| Formula | Space group | System | Theory | Remark | Result |
|---|---|---|---|---|---|
| AgAu$_{2}$Zn(10$\bar{1}$0) slab | R$\bar{3}$m | 8.4 Å thick layer | r²SCAN+SOC | doubtful: the cells may differ in a second way, such as a distortion that only some of them made, so their differences needn't come from the stated change | density of states within about 0.2 eV of the Fermi level 0.267 states/eV per atom |
| AgMg$_{4}$SrZn$_{2}$ | R$\bar{3}$m | - | DFT (r2SCAN) | - | formation energy -0.08 eV/atom |
| Ag$_{6}$BiMg | P$\bar{6}$m2 | neutral V$_{Ag}$ center (site 1 of 2), pure-element reservoirs, 24-atom supercell | TM | doubtful: it includes the strain energy of another functional's geometry | formation energy 0.81 eV |
| monoclinic Hf2CoAu | P2_1/m | - | rMS-RPBEl | doubtful: it includes the strain energy of another functional's geometry | formation energy -0.50 eV/atom |